First-principles data

According to r2SCAN meta-GGA, Cs2Al2Sb2O7 (P-3m1) (at 600 K) has a cubic forces at classical thermal displacements percent of harmonic of 25, a four phonon percent of heat carrying phonons scattering of 20 and a tunnelling percent of conductivity of 21.